Calculated properties

| Crystal | Symmetry | Method | Remark | Result | measured |
|---|---|---|---|---|---|
| Ca2Mn2Si4O11(OH)4·2H2O | C2 | r²SCAN+U | - | electron mass (along b) 4.5 m_e | - |
| C16H17BrO4 | P21 | r²SCAN+rVV10 | - | electrons per atom (filled shells, Br 4p) 5.0; band centre from the valence band top (filled shells, Br 4p) -2.37 eV | - |
| monoclinic Li$_4$MgSeO$_6$ | C2, #5 | r2SCAN | - | mean electron mass 0.79 m_e | - |
| HfIr2Pd | P4/mmm | r2SCAN | - | colour CIELAB (L*) 74; colour CIELAB (a*) 4; colour CIELAB (b*) -6; colour CIELAB (C*) 8 | - |
| orthorhombic cesium sodium platinum antimonide CsNaPtSb$_2$ | Cmcm, #63 | r²SCAN+rVV10 | - | mean electron mass 0.63 m_e | - |
| hexagonal intermetallic Ce$_7$Ni$_3$ | P6$_3$mc, #186 | r2SCAN | - | resistivity times mean free path along worst axis 38.5 ×10⁻¹⁶ Ω m² | - |
| cubic gallium chromium telluride GaCr$_2$Te$_4$ | Fd-3m, #227 | r²SCAN+rVV10 | - | shear modulus 21.5 GPa; Young's modulus 57.1 GPa; Poisson ratio 0.33; density 6.01 g/cm³; hydrostatic bulk modulus 55.0 GPa; universal anisotropy index 0.82 | - |
| FeGa2Cl8 | C2/c | r²SCAN+U+rVV10 shifted to the HSE06 gap | - | refractive index at long wavelengths 1.78; electronic permittivity 3.18; refractive index at 589 nm 1.81; birefringence at long wavelengths 0.038; birefringence at 589 nm 0.043; Abbe number 36 | - |
| monoclinic RaNp(PO$_4$)$_2$ | C2/c, #15 | r2SCAN | - | energy above hull 0.0 meV/atom; cohesive energy 6.00 eV/atom; density 6.67 g/cm³; formation energy with spin-orbit coupling -3.058 eV/atom | - |
| quadruple perovskite PrMn$_7$O$_{12}$ | C2/m, #12 | r²SCAN+U | - | reflectance (450 nm) 13 %; reflectance (550 nm) 11 %; reflectance (633 nm) 11 %; reflectance (650 nm) 13 % | - |
| tetragonal scandium titanium sulfide ScTiS | P4/nmm, #129 | r2SCAN | - | volume 18.2 Å³/atom | - |
| orthorhombic intermetallic TmNiGa$_4$ | Cmcm, #63 | r2SCAN | metallic, and in good metals electrons carry most of the heat | bulk over shear modulus 1.92; longitudinal sound speed 4.50 km/s; transverse sound speed 2.50 km/s; mean sound speed 2.78 km/s; Debye temperature 326 K; minimum lattice thermal conductivity 0.82 W/(m K) | - |
| cubic intermetallic VFeBeAl | F-43m, #216 | r²SCAN + spin-orbit coupling | - | valence spin splitting 23 meV; conduction spin splitting 0.00 meV | - |
| cubic intermetallic Sr$_2$Ca$_6$Ru | Fm-3m, #225 | r2SCAN | - | mean interband ε2 from 800 to 2500 nm 22 | - |
| monoclinic intermetallic Sc$_2$Rh$_4$Ga$_3$ | C2/m, #12 | r2SCAN | - | colour CIELAB (L*) 75; colour CIELAB (a*) 2; colour CIELAB (b*) 5; colour CIELAB (C*) 6 | - |
| monoclinic Na$_2$BiSbS$_4$ | P2/m, #10 | r2SCAN | - | hole mass (along b) 1.0 m_e; hole mass (at 9° from a) 1.1 m_e; hole mass (at 9° from the normal to the ab plane) 2.6 m_e | - |
| cubic silver platinum sulfide AgPt$_2$S$_4$ | Fd-3m, #227 | r2SCAN | - | interband ε2 (0.5 eV) 20; interband ε2 (0.75 eV) 12; interband ε2 (1 eV) 3.9; interband ε2 (1.25 eV) 0.85; interband ε2 (1.5 eV) 0.24; interband ε2 (2 eV) 10 | - |
| orthorhombic strontium gallium phosphide Sr$_3$Ga$_2$P$_4$ | Pnnm, #58 | r²SCAN+rVV10 | - | electrons per atom (filled shells, Ga 4s) 1.0; band centre from the valence band top (filled shells, Ga 4s) -7.24 eV; electrons per atom (filled shells, Ga 4p) 1.9; electrons per atom (filled shells, P 3p) 4.3; band centre from the valence band top (filled shells, P 3p) -2.09 eV | - |
| rhombohedral intermetallic CoIrPt$_2$ | R3m, #160 | r2SCAN | - | states at the Fermi level per eV per atom of its element (Co 3d) 1.39; states at the Fermi level per eV per atom of its element (Ir 5d) 1.18; states at the Fermi level per eV per atom of its element (Pt 5d) 0.96 | - |
| La3ZnSn3 | C2/m | r2SCAN | - | mean Bader charge (La) 1.31 e; mean Bader charge (Zn) -0.30 e; mean Bader charge (Sn) -1.20 e | - |
| trigonal Np$_2$H$_2$I$_3$Cl | P3m1, #156 | r²SCAN+rVV10 | - | volume 26.3 Å³/atom | - |
| tetragonal intermetallic Co$_2$RhPt | P4/mmm, #123 | r2SCAN | - | states at Fermi level with spin-orbit coupling 0.81 per eV per atom; cohesive energy with spin-orbit coupling 4.98 eV/atom | - |
| KSbO3 | Fd-3m | r2SCAN | - | gap slope with pressure 90.5 meV/GPa; calculated gap slope with log volume -11.9 eV; calculated least direct gap slope with log volume -11.7 eV; hydrostatic bulk modulus 132 GPa | - |
| KMgCl3·6H2O | C2/c | r²SCAN shifted to the HSE06 gap | - | refractive index at 589 nm (along a) 1.49; refractive index at 589 nm (along c) 1.50; refractive index at 589 nm (along b) 1.52 | KMgCl3(H2O)6 (carnallite, Pnna): refractive index 1.475 (at 589 nm, anisotropic crystal), refractive index 1.474 (single crystal, at 589 nm, single listed index) |
| orthorhombic calcium indium oxide CaIn$_2$O$_4$ | Cmcm, #63 | r2SCAN | - | quadrupole coupling size (In) 197 MHz; highest NQR line (In) 32.6 MHz | - |
| cubic La$_{17}$Al$_4$Si$_9$N$_{33}$ | F-43m, #216 | r2SCAN | - | electron density of states mass 2.5 m_e; effective density of conduction states at 300 K 9.6e+19 per cm³; distance to the next conduction band 0.00 eV; hole mass 1.3 m_e; hole density of states mass 1.1 m_e; effective density of valence states at 300 K 3e+19 per cm³ | - |
| trigonal scandium titanium tin carbide ScTi$_3$Sn$_2$C$_2$ | P3m1, #156 | r2SCAN | - | electrons per atom (filled shells, Sc 3d) 1.9; band centre from the Fermi level (filled shells, Sc 3d) -2.37 eV; electrons per atom (filled shells, Ti 3d) 2.8; band centre from the Fermi level (filled shells, Ti 3d) -2.47 eV; electrons per atom (filled shells, Sn 5s) 1.5; band centre from the Fermi level (filled shells, Sn 5s) -7.59 eV | - |
| tetragonal Li$_2$LaNpO$_2$Te$_2$ | P4mm, #99 | r2SCAN | - | distance to the next valence band of its spin 0.03 eV | - |
| orthorhombic manganese tin sulfide Mn$_2$SnS$_4$ | Cmmm, #65 | r2SCAN | - | electron density of states mass 0.53 m_e; effective density of conduction states at 300 K 9.6e+18 per cm³; distance to the next conduction band of its spin 1.66 eV; hole mass 0.67 m_e; hole density of states mass 0.95 m_e; effective density of valence states at 300 K 2.3e+19 per cm³ | - |
| triclinic lanthanum gadolinium nitride La$_3$GdN$_4$ | P1, #1 | r2SCAN | - | hole mass (along [1−10]) 0.34 m_e; hole mass (at 5° from [110]) 2.0 m_e; hole mass (at 5° from the normal to the ab plane) 2.9 m_e | - |
| orthorhombic scandium indium gallium oxide Sc$_4$InGaO | Cmcm, #63 | r2SCAN | - | plasmonic quality −ε1/ε2 at 633 nm 0.04; sunlight absorbed by an opaque piece 47 %; daylight through a 10 nm film 33 %; width of hyperbolic range 0.00 eV; mean interband ε2 from 800 to 2500 nm 32 | - |
| tetragonal intermetallic MgIr$_5$Al$_4$ | P4/mmm, #123 | r2SCAN | - | electrons per atom (filled shells, Ir 5d) 8.3; band centre from the Fermi level (filled shells, Ir 5d) -3.43 eV; electrons per atom (filled shells, Al 3p) 2.2; band centre from the Fermi level (filled shells, Al 3p) -5.12 eV | - |